Calculations on Pᵢ in TiC (space group #225) (P_C plus the kicked-out C atom, p_PH₃ = p_H₂ = 1 bar, competing compounds not considered) with RPBE on rescaled r2SCAN geometries (remark: not checked against measurements; the lowest interstitial has a host atom off its site, which may take a high barrier to reach; in the undisturbed crystal it would dissolve less, bind to vacancies more strongly and perhaps move faster) yield a log₁₀ ceq (dissolved P atoms per host atom, T = 100 °C) of -52.0, a log₁₀ ceq (dissolved P atoms per host atom, T = 400 °C) of -28.2 and a log₁₀ ceq (dissolved P atoms per host atom, T = 800 °C) of -17.0.